GW (G₀W₀@r2SCAN) predicts that KCuO2 [Cmcm, orthorhombic] has a computed band gap of 3.20 eV. GW (G₀W₀@r2SCAN) gives Cu2ZnSiS4 [Pmn2_1, orthorhombic] a computed band gap of 2.76 eV. Experiment gives Cu2ZnSiS4 (Pmn21) a band gap of 3.04 eV (orthorhombic, wurtzite-derived). HSE gives MnRhSbO6 [C2/c, monoclinic] a computed band gap of 0.63 eV. HSE gives C26H22Cl2IrN6 [P-1, triclinic] a computed band gap of 1.00 eV.